[rev-vdW-DF2] RuH2(PF3) adsorbed on Al/Ru-terminated RuAl(110) (remark: a ligand is bound by another atom than usual; some starts fell apart, so it may be short-lived): max. Ru-H bond length (adsorbate) = 1.75 Å